Relaxed structures from a DFT study of N on As's site at the Ga core of the 30° Shockley partial in GaAs (F-43m)

They can include metastable forms and reference structures, such as a clean host or a free molecule. Learned potentials proposed many of the starting structures, and made any amorphous part.

The defect in the dipole's cell (As287Ga288N), relaxed in r2SCAN:
576
Lattice="21.4436 -19.6645 0.9696 20.3312 19.6645 -0.8532 0 0 16.0337" pbc="T T T"
As 12.493 9.412 -0.359
Ga 28.728 10.216 -0.291
As 17.198 6.136 -0.182
As 24.157 6.12 -0.155
Ga 19.52 6.942 -0.15
Ga 26.464 6.932 -0.218
As 19.49 9.395 -0.163
As 26.43 9.384 -0.214
Ga 14.827 10.226 -0.235
Ga 21.807 10.206 -0.158
As 14.849 12.69 -0.21
Ga 24.115 13.475 -0.15
As 21.923 2.851 -0.07
Ga 17.267 3.684 -0.116
Ga 24.23 3.668 -0.098
As 21.805 12.661 -0.121
Ga 17.185 13.491 -0.131
As 24.135 15.93 -0.074
Ga 22.03 0.398 0.049
As 17.245 15.946 -0.045
Ga 19.575 16.78 -0.017
As 12.97 -0.456 0.143
Ga 15.217 0.415 0.055
Ga 26.867 -2.854 0.239
Ga 12.989 -2.918 0.288
As 29.296 -6.931 0.403
As 31.653 -3.578 0.403
Ga 10.731 -6.306 0.468
Ga 31.623 -6.061 0.497
As 10.758 -3.897 0.477
As 8.395 -7.014 0.595
Ga 6.099 -2.905 0.72
Ga 34.008 -2.813 0.874
As 6.135 -0.429 0.86
Ga 3.895 0.441 0.968
As 41.211 -0.421 1.102
Ga 38.919 0.413 1.163
As 4.208 2.884 1.203
As 34.172 -0.382 1.296
Ga 6.572 3.687 1.268
As 6.631 6.145 1.369
As 32.183 2.961 1.515
Ga 34.473 3.729 1.5
As 34.517 6.178 1.519
Ga 8.977 6.932 1.557
Ga 29.939 6.925 1.614
Ga 11.326 10.257 1.619
As 11.427 2.811 1.685
As 13.689 6.134 1.723
As 29.908 9.383 1.663
As 9.58 -0.622 1.766
Ga 13.746 3.677 1.8
Ga 27.754 3.675 1.794
As 27.637 6.125 1.77
Ga 16.019 6.951 1.807
As 15.999 9.409 1.785
As 22.964 9.387 1.842
Ga 18.327 10.215 1.84
Ga 25.274 10.197 1.8
As 25.264 12.649 1.834
As 18.441 2.858 1.913
As 25.434 2.857 1.886
Ga 20.756 3.67 1.922
As 20.685 6.123 1.862
Ga 22.999 6.934 1.85
As 18.337 12.671 1.877
Ga 20.658 13.487 1.895
As 30.044 -0.41 1.953
Ga 25.524 0.405 2.016
As 20.704 15.944 1.979
Ga 23.021 16.773 1.96
As 16.282 -0.415 2.115
As 23.224 -0.418 2.052
Ga 11.765 0.397 2.076
Ga 18.581 0.409 2.073
As 18.668 -16.785 2.176
Ga 20.996 -15.96 2.16
As 21.089 -13.506 2.246
As 21.047 -3.685 2.191
Ga 16.411 -2.869 2.217
Ga 23.361 -2.87 2.193
Ga 16.483 -12.674 2.31
Ga 23.413 -12.688 2.258
As 16.498 -10.223 2.332
As 23.442 -10.231 2.288
Ga 18.806 -9.408 2.289
Ga 25.768 -9.416 2.332
As 18.789 -6.954 2.273
As 25.765 -6.959 2.307
Ga 14.156 -6.163 2.349
Ga 21.101 -6.138 2.257
As 14.118 -3.707 2.306
As 28.053 -3.68 2.287
Ga 30.373 -2.819 2.324
Ga 32.178 0.66 2.349
Ga 28.091 -6.135 2.38
Ga 9.556 -3.011 2.408
As 30.446 -10.256 2.484
Ga 11.877 -9.45 2.459
As 11.862 -7.005 2.492
As 32.792 -6.931 2.538
Ga 7.236 -6.206 2.613
As 7.251 -3.76 2.67
Ga 7.488 0.412 2.748
Ga 35.135 -6.15 2.763
As 35.192 -3.696 2.855
Ga 37.545 -2.891 2.944
As 2.822 -0.425 2.978
Ga 0.535 0.42 3.039
As 37.787 -0.439 3.155
Ga 35.506 0.361 3.259
As 7.787 2.827 3.261
As 35.603 2.852 3.456
Ga 33.385 6.983 3.545
Ga 10.165 3.588 3.61
Ga 31.088 3.822 3.592
As 10.16 6.074 3.595
As 31.062 6.239 3.647
Ga 12.49 6.934 3.701
As 12.492 9.409 3.652
Ga 28.752 10.194 3.693
As 28.852 2.85 3.819
As 14.933 2.856 3.849
As 17.193 6.13 3.828
As 24.173 6.12 3.847
Ga 26.48 6.937 3.787
As 19.492 9.394 3.846
As 26.442 9.389 3.788
Ga 14.825 10.223 3.781
As 14.844 12.685 3.814
As 21.945 2.855 3.929
Ga 17.263 3.675 3.899
Ga 24.257 3.667 3.892
Ga 19.518 6.939 3.86
Ga 21.811 10.208 3.852
As 21.817 12.666 3.887
Ga 17.177 13.489 3.886
Ga 24.132 13.483 3.857
As 24.178 15.943 3.932
Ga 22.073 0.403 4.049
Ga 28.921 0.371 3.98
As 17.229 15.945 3.983
Ga 19.557 16.774 4
As 19.776 -0.415 4.068
As 26.634 -0.425 4.061
Ga 15.061 0.411 4.089
As 22.153 -16.781 4.161
Ga 17.561 -15.965 4.226
Ga 24.489 -15.954 4.179
As 17.581 -3.688 4.218
As 24.533 -3.693 4.222
Ga 19.884 -2.867 4.186
As 12.735 -0.435 4.199
As 17.631 -13.506 4.294
As 24.572 -13.499 4.267
Ga 19.94 -12.685 4.262
Ga 26.907 -12.686 4.331
As 19.961 -10.228 4.291
Ga 15.349 -9.413 4.347
Ga 22.277 -9.412 4.289
As 15.329 -6.964 4.339
As 22.265 -6.957 4.271
Ga 17.633 -6.141 4.279
Ga 24.585 -6.146 4.296
Ga 12.942 -2.886 4.299
Ga 26.851 -2.868 4.256
As 13.051 -10.245 4.431
As 26.945 -10.225 4.351
As 29.296 -6.934 4.41
As 31.657 -3.584 4.402
Ga 29.28 -9.407 4.461
Ga 10.674 -6.147 4.483
Ga 31.627 -6.065 4.503
As 10.638 -3.666 4.499
As 8.392 -7.015 4.592
Ga 6.168 -2.908 4.725
As 6.408 -0.442 4.82
Ga 32.259 0.662 4.839
Ga 34.035 -2.842 4.861
Ga 4.079 0.415 4.941
As 41.142 -0.425 5.136
Ga 38.853 0.414 5.213
As 4.227 2.873 5.201
As 34.369 -0.43 5.286
Ga 6.581 3.676 5.261
As 6.638 6.138 5.366
Ga 34.503 3.756 5.476
As 34.534 6.196 5.535
As 32.219 2.991 5.596
Ga 8.98 6.931 5.559
Ga 11.324 10.26 5.628
As 11.384 2.787 5.715
As 13.677 6.117 5.736
Ga 29.912 6.994 5.682
As 29.898 9.43 5.699
Ga 13.725 3.652 5.817
Ga 27.691 3.678 5.817
As 27.628 6.131 5.789
Ga 16.011 6.94 5.817
As 15.996 9.4 5.796
As 22.97 9.381 5.849
Ga 18.325 10.209 5.848
Ga 25.281 10.187 5.809
As 25.262 12.638 5.847
As 18.459 2.861 5.918
As 25.397 2.852 5.916
Ga 20.779 3.67 5.929
As 20.694 6.122 5.869
Ga 23.009 6.928 5.856
As 18.34 12.666 5.884
Ga 20.661 13.486 5.899
As 30.257 -0.346 5.952
Ga 18.603 0.411 6.045
As 20.712 15.943 5.98
Ga 23.028 16.779 5.954
As 16.309 -0.418 6.062
As 23.209 -0.421 6.082
Ga 25.504 0.399 6.058
As 18.701 -16.786 6.219
Ga 21.016 -15.957 6.187
As 21.044 -3.685 6.207
Ga 16.415 -2.871 6.21
Ga 23.357 -2.872 6.207
As 21.092 -13.501 6.259
Ga 16.502 -12.664 6.314
Ga 23.412 -12.677 6.271
As 16.504 -10.215 6.345
As 23.446 -10.221 6.297
Ga 18.811 -9.403 6.301
Ga 25.773 -9.406 6.344
As 18.789 -6.95 6.288
As 25.775 -6.947 6.316
Ga 14.163 -6.161 6.344
Ga 21.101 -6.138 6.27
As 14.122 -3.708 6.284
As 28.077 -3.658 6.291
Ga 30.402 -2.779 6.321
Ga 11.625 0.384 6.272
Ga 11.882 -9.447 6.434
As 11.868 -7.005 6.433
Ga 28.104 -6.119 6.386
As 30.447 -10.257 6.492
As 32.786 -6.928 6.551
Ga 7.239 -6.237 6.629
Ga 9.524 -3.012 6.624
As 7.229 -3.79 6.714
Ga 35.125 -6.138 6.785
As 35.164 -3.678 6.892
As 2.859 -0.417 6.918
Ga 7.347 0.433 6.948
Ga 37.516 -2.875 6.965
Ga 0.567 0.421 6.999
As 37.683 -0.415 7.212
As 9.514 -0.617 7.254
As 7.75 2.854 7.288
Ga 35.384 0.449 7.358
As 35.585 2.906 7.476
Ga 10.144 3.606 7.631
As 10.151 6.086 7.606
Ga 33.381 6.999 7.561
Ga 31.095 3.755 7.666
As 31.077 6.194 7.66
Ga 12.487 6.938 7.71
As 12.492 9.413 7.66
Ga 28.74 10.192 7.734
As 28.837 2.885 7.835
As 17.201 6.135 7.835
Ga 26.475 6.926 7.809
As 26.437 9.377 7.806
Ga 14.826 10.226 7.789
As 14.848 12.69 7.822
Ga 29.039 0.443 7.937
As 14.954 2.854 7.853
Ga 17.271 3.683 7.899
Ga 24.26 3.665 7.932
As 24.167 6.117 7.866
Ga 19.524 6.941 7.866
As 19.493 9.394 7.854
Ga 21.811 10.204 7.857
As 21.808 12.659 7.895
Ga 17.183 13.493 7.89
Ga 24.118 13.472 7.864
As 24.137 15.928 7.941
As 26.73 -0.406 8.046
As 21.945 2.852 7.953
As 17.241 15.949 7.979
Ga 19.572 16.781 8.003
As 19.736 -0.412 8.085
Ga 15.217 0.415 8.071
Ga 22.042 0.4 8.069
As 22.166 -16.783 8.181
Ga 17.564 -15.958 8.246
Ga 24.501 -15.957 8.187
As 17.566 -3.682 8.229
As 24.547 -3.681 8.229
Ga 19.872 -2.864 8.197
As 12.97 -0.456 8.159
As 17.632 -13.5 8.308
As 24.577 -13.501 8.269
Ga 19.942 -12.681 8.274
Ga 26.913 -12.695 8.335
As 19.967 -10.225 8.3
Ga 22.282 -9.407 8.3
As 22.273 -6.952 8.28
Ga 17.622 -6.136 8.29
Ga 24.594 -6.136 8.304
Ga 12.989 -2.919 8.305
Ga 26.868 -2.855 8.258
As 13.032 -10.217 8.442
As 26.946 -10.23 8.359
Ga 15.34 -9.407 8.357
As 15.315 -6.956 8.351
As 29.292 -6.934 8.42
As 31.637 -3.579 8.416
Ga 29.28 -9.408 8.469
Ga 10.733 -6.31 8.484
Ga 31.619 -6.061 8.516
As 10.759 -3.9 8.492
As 8.401 -7.032 8.614
Ga 6.101 -2.909 8.734
Ga 33.984 -2.787 8.892
As 6.136 -0.432 8.876
Ga 3.898 0.44 8.985
As 41.203 -0.419 9.123
Ga 38.907 0.415 9.188
As 4.21 2.884 9.222
As 34.128 -0.343 9.332
Ga 6.574 3.688 9.285
As 6.631 6.146 9.387
Ga 34.488 3.755 9.516
As 34.524 6.198 9.551
Ga 8.978 6.934 9.575
Ga 11.326 10.263 9.637
As 11.427 2.811 9.7
As 32.182 3.073 9.729
As 13.69 6.134 9.739
Ga 29.936 6.94 9.709
As 29.908 9.394 9.722
As 9.582 -0.623 9.781
Ga 13.746 3.677 9.815
As 27.637 6.127 9.812
Ga 16.019 6.949 9.823
As 16.001 9.407 9.803
Ga 25.277 10.196 9.818
As 25.266 12.648 9.85
As 18.443 2.858 9.928
As 25.443 2.857 9.946
Ga 20.758 3.67 9.937
Ga 27.758 3.677 9.892
As 20.687 6.122 9.879
Ga 23.002 6.933 9.868
As 22.966 9.386 9.858
Ga 18.328 10.215 9.855
As 18.339 12.672 9.893
Ga 20.66 13.487 9.91
As 30.075 -0.386 10.021
Ga 25.547 0.404 10.038
As 20.706 15.944 9.995
Ga 23.023 16.773 9.975
As 16.282 -0.414 10.131
As 23.24 -0.415 10.072
Ga 11.765 0.396 10.092
Ga 18.581 0.409 10.088
As 18.678 -16.786 10.248
Ga 21.003 -15.96 10.204
As 21.051 -3.681 10.21
Ga 16.411 -2.868 10.235
Ga 23.365 -2.867 10.213
As 21.092 -13.504 10.27
Ga 16.491 -12.663 10.324
Ga 23.415 -12.686 10.279
As 16.503 -10.215 10.349
As 23.444 -10.228 10.307
Ga 18.81 -9.403 10.306
As 25.768 -6.953 10.326
As 18.792 -6.95 10.291
Ga 21.104 -6.135 10.275
As 14.118 -3.705 10.324
As 28.059 -3.669 10.306
Ga 30.379 -2.806 10.346
Ga 25.77 -9.411 10.351
Ga 14.157 -6.161 10.369
Ga 28.095 -6.126 10.397
Ga 9.557 -3.013 10.424
Ga 32.165 0.759 10.447
As 30.447 -10.253 10.503
Ga 11.878 -9.446 10.48
As 11.863 -7.002 10.511
As 32.79 -6.923 10.557
Ga 7.239 -6.21 10.627
As 7.253 -3.763 10.685
Ga 35.126 -6.123 10.786
Ga 7.49 0.412 10.763
As 35.169 -3.657 10.884
Ga 37.53 -2.88 10.962
As 2.824 -0.425 10.993
Ga 0.538 0.42 11.055
As 37.759 -0.427 11.178
Ga 35.478 0.386 11.29
As 7.791 2.827 11.277
As 35.507 2.864 11.526
Ga 10.167 3.588 11.625
As 10.162 6.075 11.611
Ga 33.377 6.998 11.58
As 31.08 6.198 11.736
Ga 12.492 6.935 11.717
As 12.493 9.41 11.667
Ga 28.743 10.214 11.729
As 17.193 6.128 11.844
Ga 26.474 6.943 11.819
As 26.437 9.394 11.812
Ga 14.825 10.228 11.794
As 14.844 12.693 11.824
As 14.931 2.856 11.863
As 28.93 2.864 11.91
Ga 17.259 3.673 11.912
Ga 24.238 3.669 11.924
Ga 31.24 3.764 11.944
As 24.167 6.123 11.87
Ga 19.517 6.939 11.875
As 19.492 9.394 11.861
Ga 21.811 10.209 11.866
As 21.817 12.666 11.901
Ga 17.178 13.494 11.9
Ga 24.132 13.484 11.872
As 24.18 15.944 11.947
Ga 28.937 0.39 12.044
As 21.932 2.853 11.95
As 17.228 15.949 11.993
Ga 19.557 16.776 12.014
As 19.773 -0.417 12.082
As 26.649 -0.417 12.091
Ga 15.06 0.411 12.105
Ga 22.069 0.402 12.061
As 22.166 -16.783 12.192
Ga 24.499 -15.953 12.202
As 17.58 -3.69 12.235
As 24.54 -3.688 12.242
Ga 19.882 -2.869 12.204
As 12.734 -0.435 12.215
Ga 17.499 -15.966 12.279
As 17.618 -13.511 12.314
As 24.577 -13.497 12.286
Ga 19.933 -12.689 12.282
Ga 26.91 -12.683 12.35
As 19.957 -10.231 12.309
Ga 22.275 -9.412 12.308
As 22.266 -6.956 12.289
Ga 17.631 -6.143 12.297
Ga 24.588 -6.141 12.315
Ga 12.941 -2.884 12.317
Ga 26.86 -2.859 12.279
As 26.948 -10.22 12.369
Ga 15.349 -9.415 12.367
As 15.329 -6.966 12.358
As 29.298 -6.925 12.428
As 31.65 -3.571 12.422
As 13.05 -10.237 12.453
Ga 29.282 -9.4 12.479
Ga 10.673 -6.144 12.502
Ga 31.627 -6.058 12.525
As 10.638 -3.663 12.517
As 8.388 -7.001 12.617
Ga 6.169 -2.907 12.738
As 6.411 -0.441 12.834
Ga 33.994 -2.768 12.883
Ga 4.083 0.415 12.956
Ga 32.241 1.039 12.959
As 41.141 -0.423 13.148
Ga 38.852 0.415 13.224
As 4.238 2.873 13.219
As 34.282 -0.325 13.321
Ga 6.589 3.677 13.278
As 6.642 6.139 13.382
Ga 34.149 3.648 13.514
N 32.232 3.039 13.559
As 34.468 6.113 13.554
Ga 8.984 6.933 13.575
Ga 11.328 10.262 13.643
As 11.385 2.787 13.732
Ga 29.919 7.007 13.723
As 29.893 9.44 13.727
Ga 13.725 3.652 13.833
As 13.677 6.116 13.752
As 27.63 6.133 13.811
Ga 16.011 6.94 13.832
As 15.997 9.4 13.808
Ga 25.273 10.195 13.827
As 18.447 2.859 13.934
As 25.385 2.853 13.937
Ga 20.761 3.671 13.944
Ga 27.681 3.673 13.852
As 20.686 6.123 13.885
Ga 22.999 6.933 13.873
As 22.963 9.385 13.866
Ga 18.326 10.21 13.862
As 25.258 12.644 13.865
As 18.342 12.667 13.897
Ga 20.662 13.487 13.914
As 30.309 -0.253 14.006
As 20.713 15.944 13.993
Ga 23.03 16.779 13.969
As 16.306 -0.42 14.078
As 23.194 -0.426 14.095
Ga 18.599 0.409 14.06
Ga 25.483 0.4 14.07
As 18.688 -16.787 14.236
Ga 21.01 -15.954 14.204
As 21.039 -3.694 14.223
Ga 16.413 -2.872 14.227
Ga 23.351 -2.877 14.224
As 21.092 -13.499 14.276
Ga 16.453 -12.724 14.331
Ga 23.414 -12.674 14.288
As 23.45 -10.216 14.314
Ga 18.789 -9.428 14.318
As 18.778 -6.969 14.304
As 25.787 -6.933 14.333
Ga 21.091 -6.149 14.287
As 14.121 -3.709 14.302
As 28.109 -3.619 14.312
Ga 30.446 -2.718 14.349
Ga 11.626 0.385 14.29
As 16.477 -10.258 14.362
Ga 25.779 -9.396 14.361
Ga 14.162 -6.162 14.362
Ga 28.12 -6.092 14.405
As 30.45 -10.255 14.508
Ga 11.878 -9.442 14.456
As 11.866 -7.002 14.452
As 32.79 -6.926 14.565
Ga 7.231 -6.221 14.648
Ga 9.523 -3.009 14.642
As 7.226 -3.779 14.732
Ga 35.125 -6.122 14.786
As 35.162 -3.655 14.883
As 2.863 -0.417 14.932
Ga 37.519 -2.871 14.977
Ga 0.571 0.42 15.01
Ga 7.347 0.433 14.965
As 37.695 -0.414 15.223
As 9.514 -0.615 15.273
As 7.753 2.854 15.306
Ga 31.296 3.58 15.302
Ga 35.398 0.437 15.364
As 35.481 2.897 15.445
Ga 10.145 3.606 15.649
As 10.153 6.085 15.623
As 31.107 6.073 15.619
Ga 33.361 6.991 15.564
Ga 12.488 6.937 15.726
As 28.936 2.888 15.786
Ga 28.984 0.447 15.935
As 14.952 2.854 15.871
As 19.727 -0.416 16.101
As 26.694 -0.408 16.058
As 22.173 -16.784 16.187
Ga 17.489 -15.961 16.223
Ga 24.506 -15.956 16.198
As 17.562 -3.688 16.245
As 24.546 -3.684 16.244
Ga 19.867 -2.868 16.213
As 17.614 -13.509 16.322
As 24.58 -13.5 16.284
Ga 19.93 -12.689 16.286
As 19.958 -10.232 16.316
Ga 22.276 -9.412 16.315
As 22.27 -6.956 16.296
Ga 17.617 -6.143 16.306
Ga 24.591 -6.139 16.319
Ga 26.915 -12.694 16.35
As 26.949 -10.229 16.374
Ga 15.334 -9.42 16.372
As 15.312 -6.966 16.366
As 13.026 -10.226 16.458
Ga 29.281 -9.406 16.484
